TiSi<sub>4</sub>C<sub>5</sub> in Imm2, #44 | LDA | electron effective mass m* 0.40 m0
Cd<sub>3</sub>Hg<sub>2</sub>Zn<sub>3</sub>S<sub>8</sub> in P3m1, #156, at 4.5 GPa | Stillinger-Weber (force field) | lowest optical-branch frequency at the BZ center (negative for an imaginary mode) 29.70 1/cm
BiTe in Fm-3m, #225, on the lattice of InTe | r2SCAN | average nearest-neighbor distance 3.114 angstrom | average Bi-site bond length (6 nearest neighbors) 3.114 angstrom
Zn<sub>6</sub>S<sub>2</sub>Te<sub>3</sub>Se in P1, #1 | EV93 | direction-averaged hole mass m<sub>h</sub> (harmonic mean) 0.354 m0
InNbO<sub>4</sub> in C2/m, #12 | HSE06 | computed lowest direct bandgap 5.395 eV
MgCd<sub>2</sub>HgSeTe<sub>3</sub> in Cm, #8 | MACE-MPA-0+D3(BJ) (machine-learned potential) | formation energy from the elements -0.44 eV/atom
Cd<sub>4</sub>STe<sub>3</sub> in R3m, #160 | PBEsol | computed electronic band gap 0.20 eV
La<sub>2</sub>GeMoO<sub>8</sub> in I-4, #82, +2.4% biaxial strain in the (001) plane | r2SCAN+SOC | V/N 14.0 Å^3/atom
Co<sub>4</sub>Ti<sub>3</sub>Fe in Im-3m, #229, on the lattice of Co4Mn3Fe | PBEsol+DMFT | max. long-lived d moment (PM state) 2.081 μ_B | largest equal-time local magnetic moment of any d shell 2.446 μ_B
Mg2RuInGa2 in C2/m | LDA (remark: doubtful: it includes the strain energy of another functional's geometry) | formation energy from the elements -0.20 eV/atom
WH in P6<sub>3</sub>/mmc, #194 | LDA | V/N 8.6 Å^3/atom
PbSi5 in C2/m | r2SCAN | lowest optical-branch frequency at the BZ center (negative for an imaginary mode) 41.32 1/cm